First-principles data

r²SCAN gives a neutral Cu self-interstitial (Cu_i) in copper diphosphide (P21/c) (24-atom supercell) a greatest distance moved by any host atom of 0.747 Å.
rev-vdW-DF2 predicts that a neutral O self-interstitial (O_i) in tungsten dioxide (P63/mmc) (24-atom supercell) has a greatest distance moved by any host atom of 0.860 Å.
PBE gives a neutral vacancy on the Cl sublattice (V_Cl) (4-fold site) in KLaCl4 (R-3m) (24-atom supercell) a greatest distance moved by any host atom of 0.187 Å.
PBEsol predicts that neutral Cu at an interstitial site (Cu_i) in quartz (silica) (P3221) (27-atom supercell) has a greatest distance moved by any host atom of 0.640 Å.
PBEsol gives neutral O at an interstitial site (O_i) in CaAu5 (F-43m) (24-atom supercell) a greatest distance moved by any host atom of 0.544 Å.
r²SCAN gives a neutral vacancy on the O sublattice (V_O) (6-fold site) in barium calcium tungstate (I4/m) (30-atom supercell) a greatest distance moved by any host atom of 0.120 Å.
PBE predicts that neutral O at an interstitial site (O_i) in wurtzite magnesium telluride (36-atom supercell) has a greatest distance moved by any host atom of 0.870 Å.
PBEsol gives a neutral P interstitial in CuPt-ordered In2PAs (R3m) (28-atom cell) a greatest distance moved by any host atom of 1.155 Å.